K3MnH5 (space group I4/mcm), neutral H vacancy (1-fold site), 36-atom cell by DFT-LDA (remark: not the ground state) -> total magnetization of the cell 19 μB, largest single-site spin moment (m$_{max}$) 4.602 μB
Br$_6$GePb$_2$ (space group No. 162), Sb at the Pb position (SbPb), 1 in 6 by rVV10 (remark: doubtful: the cell's symmetry or starting geometry may have kept it from a lower structure) -> total magnetization of the cell 0.494 μB, largest single-site spin moment (m$_{max}$) 0.167 μB
ZnTe (space group F-43m), Hf substituting for Zn, 25% Hf by DFT (PBEsol) (remark: doubtful: the moment doesn't fit the electron count, so bands are partly filled on this k-mesh) -> total magnetization of the cell 1.531 μB, largest single-site spin moment (m$_{max}$) 0.621 μB
Ba$_4$GaO$_8$Ta (space group No. 65), Rb at the Ba position (RbBa) (site 1 of 2), 25% Rb by r2SCAN+SOC -> total magnetization of the cell 0.988 μB, largest single-site spin moment (m$_{max}$) 0.463 μB, maximum magnitude of the site-projected orbital moment 0.004 μB
STe$_2$Zn$_3$ (space group No. 21), Al at the Zn position (AlZn) (next to 4 Te), 1 in 12 by DFT (PBEsol) (remark: doubtful) -> total magnetization of the cell 0.098 μB, largest single-site spin moment (m$_{max}$) 0.016 μB
Ca$_2$Na$_3$O$_6$Ta (space group No. 70), neutral Ca vacancy (VCa), 24-atom cell by DFT (r2SCAN) -> total magnetization of the cell 2 μB, largest single-site spin moment (m$_{max}$) 0.568 μB
Cl$_3$LiZn (space group No. 36), Cu at the Zn position (CuZn), 1 in 6 by rVV10 -> total magnetization of the cell 1 μB, largest single-site spin moment (m$_{max}$) 0.514 μB
CsFH$_2$Na$_2$ (space group No. 71), neutral Na vacancy (VNa), 30-atom cell by DFT (PBEsol) (remark: doubtful: the moment doesn't fit the electron count, so bands are partly filled on this k-mesh) -> total magnetization of the cell 0.553 μB, largest single-site spin moment (m$_{max}$) 0.064 μB
InCrGaF6 (space group C2), neutral H interstitial, 27-atom cell by r2SCAN+rVV10 -> total magnetization of the cell 11 μB, largest single-site spin moment (m$_{max}$) 3.268 μB
2H-barium nickelate, Mg at the Ni position (MgNi), 1 in 6 by vdW-DF -> total magnetization of the cell 2 μB, largest single-site spin moment (m$_{max}$) 0.210 μB
AsPdZr (space group No. 194), Ti at the Zr position (TiZr) (site 1 of 2), 1 in 16 by hybrid DFT (HSE06) (remark: doubtful) -> total magnetization of the cell 2 μB
Cu$_2$MgS$_4$Si (space group No. 31), Lu at the Mg position (LuMg), 1 in 4 by WC -> total magnetization of the cell 0.912 μB, largest single-site spin moment (m$_{max}$) 0.280 μB
GaPSe4 (space group P-42c), Sn substituting for Ga, 1 in 4 by DFT-LDA (remark: doubtful: the moment doesn't fit the electron count, so bands are partly filled on this k-mesh) -> total magnetization of the cell 0.772 μB, largest single-site spin moment (m$_{max}$) 0.134 μB
In$_3$Ni$_2$ (space group No. 164), vanadium at the Ni position, 1 in 12 by r2SCAN+rVV10 (remark: doubtful) -> total magnetization of the cell 2.936 μB
GeO$_8$Zr$_3$ (space group No. 121), Cu at the Ge position (CuGe), 1 in 4 by DFT (PBEsol) -> total magnetization of the cell 3 μB, largest single-site spin moment (m$_{max}$) 1.012 μB
Mg$_3$O$_8$Sc$_2$Si (space group No. 8), neutral antisite Mg on the Sc sublattice (MgSc) (site 1 of 2), 28-atom cell by DFT (PBEsol) -> total magnetization of the cell 1 μB, largest single-site spin moment (m$_{max}$) 0.139 μB
Al$_2$Ge$_2$O$_7$ (space group No. 11), Sb at the Ge position (SbGe) (site 1 of 2), 1 in 8 by vdW-DF -> total magnetization of the cell 1 μB, largest single-site spin moment (m$_{max}$) 0.324 μB
CNNaS (space group No. 62), P at the S position (PS), 1 in 8 by mBEEF -> total magnetization of the cell 1.003 μB, largest single-site spin moment (m$_{max}$) 0.342 μB
alpha-antimony(III) telluride, Cr at the Sb position (CrSb), 1 in 14 by PBEsol+SOC -> total magnetization of the cell 2.995 μB, largest single-site spin moment (m$_{max}$) 3.021 μB, maximum magnitude of the site-projected orbital moment 0.032 μB
CaNaO$_4$V (space group No. 63), Sn at the vanadium position (Sn$_{\mathrm{V}}$), 1 in 4 by DFT (PBEsol) (remark: doubtful: two programs disagree under PBEsol) -> total magnetization of the cell 1 μB, largest single-site spin moment (m$_{max}$) 0.286 μB
Ba$_2$LaO$_6$Ru (space group No. 2), Se at the O position (SeO) (site 3 of 3), 1 in 24 by DFT (PBEsol) (remark: not the ground state; doubtful: two programs disagree under PBEsol) -> total magnetization of the cell 6 μB
ordered Ga$_{0.6}$Al$_{0.4}$N (space group No. 44), Cd at the Ga position (CdGa) (site 1 of 2), 1 in 15 by DFT (r2SCAN) -> total magnetization of the cell 1 μB, largest single-site spin moment (m$_{max}$) 0.263 μB
magnesium oxide (space group No. 225), Rh at the Mg position (RhMg), 1 in 27 by DFT (PBEsol) -> total magnetization of the cell 1 μB, largest single-site spin moment (m$_{max}$) 0.677 μB
stibnite antimony sulfide (space group No. 62), Mo at the Sb position (MoSb) (5-fold site), 1 in 16 by rVV10 -> total magnetization of the cell 3 μB, largest single-site spin moment (m$_{max}$) 1.879 μB
α-tellurium dioxide, Ru at the Te position (RuTe), 1 in 8 by DFT-LDA -> total magnetization of the cell 1.999 μB, largest single-site spin moment (m$_{max}$) 1.295 μB
F$_6$NbTi (space group No. 225), neutral Ti self-interstitial (Ti$_{\mathrm{i}}$), 32-atom cell by DFT (PBEsol) -> total magnetization of the cell 16 μB, largest single-site spin moment (m$_{max}$) 2.137 μB
ordered In$_{0.5}$Al$_{0.5}$S (space group No. 46), Ge at the Al position (GeAl), 1 in 8 by DFT-LDA (remark: doubtful: the moment doesn't fit the electron count, so bands are partly filled on this k-mesh) -> total magnetization of the cell 0.755 μB, largest single-site spin moment (m$_{max}$) 0.152 μB
As$_2$CdSr$_2$ (space group No. 36), Sn at the As position (SnAs) (6-fold site), 1 in 12 by r2SCAN+D3(BJ)-ATM -> total magnetization of the cell 0.998 μB, largest single-site spin moment (m$_{max}$) 0.271 μB
SrLa2RuO6 (space group R-3), Cl substituting for O, 1 in 24 by r2SCAN+rVV10 -> total magnetization of the cell 7 μB, largest single-site spin moment (m$_{max}$) 1.330 μB
MgO$_8$Sn$_2$Zn$_3$ (space group No. 44), neutral Zn vacancy (VZn) (6-fold site), 28-atom cell by SOGGA11 (remark: doubtful: the moment doesn't fit the electron count, so bands are partly filled on this k-mesh) -> total magnetization of the cell 1.5 μB, largest single-site spin moment (m$_{max}$) 0.262 μB
Cs$_3$H$_5$Pd (space group No. 127), neutral Cu at an interstitial site (Cu$_{\mathrm{i}}$), 36-atom cell by r2SCAN+rVV10 -> total magnetization of the cell 1 μB, largest single-site spin moment (m$_{max}$) 0.151 μB
AlCoMn$_2$ (space group No. 216), Na at the Mn position (NaMn) (next to 4 Co and 4 Mn), 1 in 16 by DFT (PBEsol) (remark: doubtful: the moment doesn't fit the electron count, so bands are partly filled on this k-mesh) -> total magnetization of the cell 24.5 μB, largest single-site spin moment (m$_{max}$) 2.440 μB